{"formula": "GaB2NAs2", "sg": "P3m1", "xc": "PBEsol", "shear modulus (VRH average) [GPa]": 109.6, "modulus of elasticity (Hill average) [GPa]": 261.6, "stiffness matrix element C11 [GPa]": 311.4, "stiffness matrix element C12 [GPa]": 62.60, "stiffness matrix element C13 [GPa]": 47.15, "stiffness matrix element C33 [GPa]": 342.4}
{"formula": "Lu3RhNi2", "sg": "P4/mmm", "xc": "WC", "electronic density of states near the Fermi level (within about 0.2 eV) [states/eV per atom]": 0.587}
{"formula": "InAl2N3", "sg": "P3m1", "xc": "PBEsol", "enthalpy of formation [eV/atom]": -0.9}
{"formula": "In5AlP4Sb2", "sg": "P3m1", "case": "-0.75% uniaxial strain along [1-100]", "xc": "r2SCAN", "energy difference ΔE with respect to the unstrained lattice [meV per atom]": 0.209, "tension-positive uniaxial stress [GPa]": -0.462}
{"formula": "HgMg3Te4", "sg": "P-43m", "xc": "r2SCAN", "theoretical band gap [eV]": 1.6}
{"formula": "Po3Se4S2", "sg": "P1", "xc": "r²SCAN+D3(BJ)", "avg. NN distance (S) [Å]": 2.257}
{"formula": "WAlB", "sg": "Cmcm", "xc": "LDA", "mean atomic volume [Å3/atom]": 11}
{"formula": "ScCoPdIn", "sg": "F-43m", "xc": "MACE-MPA-0 (machine-learned potential)", "shear modulus (VRH average) [GPa]": 43.54, "modulus of elasticity (Hill average) [GPa]": 116.3, "Poisson's ratio (Voigt–Reuss–Hill average)": 0.336, "polycrystalline longitudinal elastic wave velocity v_l [km/s]": 4.621, "shear sound speed (polycrystalline) [km/s]": 2.296, "Debye temperature from elastic constants [K]": 302.3}